Simulation summary

crystal; space group; system; functional; remark; result
orthorhombic BaMgBi₂O₅; Immm; -; CAM-B3LYP; -; theoretical energy band gap 5.42 eV
Zr8In2C3N3; P-3m1; -; WC; -; density of states N(E) averaged over approximately EF ± 0.4 eV 0.274 states/eV per atom
D022 vanadium trialuminide; -; substitutional manganese impurity at the aluminum site (site 1 of 2), Mn doping level: 16.7%; r2SCAN; -; "density of states N(E) averaged over approximately EF ± 0.4 eV 0.507 states/eV per atom; spin polarization near EF -17.88 %; net μ_spin per cell 5.965 μB; maximum spin magnetic moment on a single atom 3.730 μB"
hexagonal WPt₃; P6₃/mmc; substitutional niobium impurity at the tungsten site, 1 out of 6; MS1; doubtful: it includes the strain energy of another functional's geometry; substitutional energy -1.96 eV
Mg2ScTi3S8; R-3m; As substituting for S (next to 1 Mg and 3 Ti), 1 in 16; HSE06; doubtful: the average over energy may be far from the value at the Fermi level itself, and can even change the other way; density of states N(E) averaged over approximately EF ± 0.4 eV 0.387 states/eV per atom
rhombohedral Mg₄RhAu₂Ag; R3̄m; (112̄0)-oriented surface, d_slab = 11.3 Å; r²SCAN+SOC; -; theoretical energy band gap 0.00 eV
trigonal CaBe₂P₂; P3̄m1; (101̄1)-oriented surface, d_slab = 8.7 Å; WC; -; theoretical min. direct gap 1.103 eV
monoclinic Ga₂SeS; P2/m; -; HSE06+D3(BJ); -; "theoretical min. direct gap 2.063 eV; harmonic mean of the directional hole effective masses 0.382 m₀"
L12 Pt3Sn; Pm-3m; Mo substituting for Sn, 1 in 8; r2SCAN; -; "density of states N(E) averaged over approximately EF ± 0.4 eV 0.430 states/eV per atom; spin polarization near EF 19.37 %; net μ_spin per cell 1.896 μB; maximum spin magnetic moment on a single atom 1.320 μB"
rhombohedral HgGa₄As₄S; R3m; (112̄0)-oriented surface, d_slab = 8.0 Å; HSE06; -; surface energy 0.54 J/m^2
orthorhombic Ag₆NiRh₂Au₃; Cmmm; -; HSE06; -; formation enthalpy 0.09 eV per atom
Ti2WRh; -; (110) film, about 9 Å thick, with Cr for the outermost Ti; HSE06; -; magnetic moment 0.58 μB/atom
tetragonal MgAu₅Bi; P4/mmm; substitutional silver impurity at the gold site (12-fold site), 1 out of 20; OFR2; -; density of states N(E) averaged over approximately EF ± 0.4 eV 0.356 states/eV per atom
tetragonal ZrScCo₄Al₂; P4/mmm; -; rev-vdW-DF2; doubtful: it includes the strain energy of another functional's geometry; formation enthalpy -0.47 eV per atom
tetragonal MgHfBi; I4/mmm; -; HSE06; -; "second-order elastic constant C33 127.7 GPa; second-order elastic constant C44 26.15 GPa; Voigt-Reuss-Hill Poisson ratio ν_VRH 0.285"
orthorhombic La₃Pt₃InGa₂; Amm2; -; r2SCAN; -; Debye temperature derived from elastic moduli 183.0 K
tetragonal Ti₄Cu₃Al; P4mm; -; r2SCAN; -; "cell length a 2.998 Å; unit cell dimension c 13.09 Å"
orthorhombic Zr₂IrPtSi₂; Pmn2₁; (100)-oriented surface, d_slab = 3.9 Å; HSE06; doubtful: it includes the strain energy of another functional's geometry; surface energy 2.44 J/m^2
SrLaAgSe3; P21/m; (100) surface, 15.3 Å film; HSE06; -; theoretical energy band gap 2.05 eV
trigonal Na₂ThAs₂; P3̄m1; (101̄1)-oriented surface, d_slab = 17.2 Å; r2SCAN; -; surface energy 1.43 J/m^2
monoclinic Fe₃Pt₂Ni; C2/m; (100)-oriented surface, d_slab = 12.8 Å; PBEsol+DMFT; -; "highest long-lived on-site d-electron moment in the paramagnetic (PM) phase 2.678 μB; largest unscreened (instantaneous) d-shell local moment 2.869 μB"
Hf4Se7Te; P3m1; -; HSE06+D3(BJ); -; density of states N(E) averaged over approximately EF ± 0.4 eV 0.123 states/eV per atom
monoclinic Ag₇AuCuSn₂; Cm; -; r²SCAN+SOC; -; density of states N(E) averaged over approximately EF ± 0.4 eV 0.278 states/eV per atom
Ti6N5; C2/m; -; PBEsol; without LO-TO splitting; maximum zone-center phonon frequency (no LO-TO splitting) 670 cm⁻¹